Simulation summary

## polar o-Hf0.5Zr0.5O2 with 6.25% of the cations replaced by Sc and 1.56% of the O sites left vacant as compensation, no applied stress, one SQS realization with cell contents Hf15Zr15Sc2O63
r2SCAN+rVV10 results
mean static relative permittivity at constant strain: 22.7
ε_11^S (static, a = long axis): 19.8
static dielectric constant along b at fixed strain: 23.9
static dielectric constant along the polar c axis at fixed strain: 24.3

## the gas-phase dissociation TaCl4(StBu)⁻ → TaCl3(StBu) + Cl⁻
ωB97M-V//ωB97X-D3(BJ) results
remark: not checked against measurements
D(0 K): 2.47 eV

## P21/c monoclinic Hf0.5Zr0.5O2 with 12.5% Y and 6.25% Ti cation-site substitution and 3.12% compensating O-site vacancies, no applied stress, one SQS realization with cell contents Hf13Zr13Y4Ti2O62
r2SCAN+rVV10 results
mean Z* of Y: 3.98 e
mean Z* of Hf: 5.12 e
mean Z* of Zr: 5.20 e
mean Z* of Ti: 4.82 e
mean Z* of O: -2.58 e

## Ru(tmm) adsorbed on Ru(10-15), tmm: trimethylenemethane
r2SCAN+rVV10//rev-vdW-DF2 results
remark: the same calculation in rev-vdW-DF2 missed its lab check
formation energy E_f with respect to solid ruthenium and gaseous CH4 and H2: 2.56 eV